Calculated properties

Task: estimate the PBEsol result for BaRaPb<sub>2</sub>F<sub>8</sub> in P4/mmm.
Answer: average volume per atom 18.6 Å3/atom

Task: estimate the r2SCAN+rVV10 result for HfIrCu in Cmcm (-1.5% (010) biaxial strain).
Answer: average volume per atom 15.7 Å3/atom

Q: What does r²SCAN give for HfPbO<sub>4</sub> in I4<sub>1</sub>md?
A: The average volume per atom is 13.3 Å3/atom.

Q: What does r2SCAN+SOC give for Mg<sub>3</sub>ZnGa<sub>2</sub>Al<sub>3</sub> in P-62m?
A: The average volume per atom is 17.9 Å3/atom.

Q: What does HSE06 give for zinc tin antimonide in R3m?
A: The average volume per atom is 31.7 Å3/atom.

Task: estimate the r²SCAN result for TiMo2Al2 in P4/mbm.
Answer: average volume per atom 15.5 Å3/atom

Task: estimate the vdW-DF result for ordered Ga<sub>0.2</sub>In<sub>0.8</sub>N in I-4m2.
Answer: average volume per atom 16.1 Å3/atom

Q: What does r²SCAN give for V<sub>2</sub>Al<sub>3</sub> in C2/m (-2% [001] uniaxial strain)?
A: The average volume per atom is 14.2 Å3/atom.